First-principles data

hexagonal MoAl5 (P6322), neutral point defect V_Mo, 48-atom cell, Al-rich / revTPSS (remark: doubtful: it includes the strain energy of another functional's geometry) / E_f 1.82 eV
orthorhombic Sb2Te3 (antimony telluride) (Pnma), neutral point defect V_Sb (7-fold site), 40-atom cell, Te-rich / PBE+D3(BJ) / E_f 1.70 eV
orthorhombic Ga3AlP4 (Pmm2), neutral point defect V_Ga (site 2 of 2), 32-atom cell, from the pure elements / PBEsol / E_f 4.53 eV
trigonal Sn3CGe2 (P3m1), neutral point defect Ge_i, 24-atom cell, from the pure elements / PET-OMat-S (machine-learned potential) / E_f 1.08 eV
trigonal Ag3IBr2 (P-3m1), neutral point defect V_Ag (next to 6 Br), 24-atom cell, from the pure elements / MACE-MPA-0 (machine-learned potential) / E_f -0.02 eV
gamma-gallium selenide, neutral point defect V_Se (site 1 of 2), under -1.5% of biaxial strain in the (0001) plane, 28-atom cell, Se-rich / PBE+D3(BJ) / E_f 2.48 eV
monoclinic GeSiO4 (P21/c), neutral point defect Si_Ge, 36-atom cell, from the pure elements / r2SCAN (remark: doubtful: it includes the strain energy of another functional's geometry) / E_f -2.97 eV
Bi3SbTe6, neutral point defect Sb_Te (site 1 of 6) in a sheet, 20-atom cell, from the pure elements / PBEsol (remark: doubtful: it includes the strain energy of another functional's geometry) / E_f 1.24 eV
hexagonal HfZr5N6 (P-6m2), neutral point defect V_Zr (site 1 of 3), 36-atom cell, from the pure elements / PET-OMat-S (machine-learned potential) / E_f 3.91 eV
rhombohedral Li2TaNbO6 (R3), neutral point defect Ta_Li (site 1 of 2), 40-atom cell, from the pure elements / PBEsol / E_f 2.87 eV
vacancy-ordered double perovskite rubidium hexaiodoplatinate, neutral point defect O_i, 36-atom cell, from the pure elements / SevenNet-l3i5 (machine-learned potential) / E_f 1.94 eV
monoclinic ZrTiS4 (P21/m), neutral point defect V_Zr, 24-atom cell, from the pure elements / PBEsol / E_f 6.22 eV
As2Se3 (arsenic triselenide), neutral point defect Se_As (6-fold site) in a sheet, 30-atom cell, Se-rich / PBE (remark: doubtful) / E_f 0.92 eV
beta-MoSi2 (P6222), neutral Mo vacancy, 27-atom cell, Mo-rich / PBEsol / E_f 3.20 eV
hexagonal copper(II) sulfide, neutral point defect V_Cu (4-fold site), 36-atom cell, Cu-rich / LDA (remark: doubtful: it includes the strain energy of another functional's geometry) / E_f 1.00 eV
rock-salt cadmium sulfide (Fm-3m), neutral point defect V_S, 32-atom cell, Cd-rich / PBEsol (remark: doubtful) / E_f 1.10 eV
monoclinic SnGeSiN4 (Cm), neutral point defect V_Ge (6-fold site), 28-atom cell, from the pure elements / PET-OMat-S+D3(BJ) (machine-learned potential) / E_f 6.30 eV
orthorhombic LaAsTe (Pnma), neutral point defect V_As, 24-atom cell, from the pure elements / r2SCAN (remark: doubtful: it includes the strain energy of another functional's geometry) / E_f 1.46 eV
NaCl-type tin selenide, neutral point defect V_Se, 32-atom cell, Se-rich / MACE-MPA-0 (machine-learned potential) / E_f 1.83 eV
zinc-blende cadmium selenide (F-43m), neutral point defect Cd_i, 32-atom cell, Se-rich / PBEsol / E_f 3.18 eV
3C-silver, neutral point defect V_Ag, 27-atom cell, from the pure elements / r²SCAN+D4 (remark: doubtful: it includes the strain energy of another functional's geometry) / E_f 1.22 eV [observed: Ag (fcc, Fm-3m): vacancy formation energy 1.11 eV]
Laves phase KBi2, neutral point defect K_Bi, 24-atom cell, Bi-rich / LDA (remark: doubtful: it includes the strain energy of another functional's geometry) / E_f 1.07 eV
trigonal Ga3AlP2As2 (P3m1), neutral point defect Ga_As (site 2 of 2), 32-atom cell, from the pure elements / MACE-MPA-0 (machine-learned potential) / E_f 1.37 eV
Ga2Al3P5 (Imm2), neutral Ga-on-Al antisite (site 1 of 2), 30-atom cell, from the pure elements / PBEsol / E_f 0.35 eV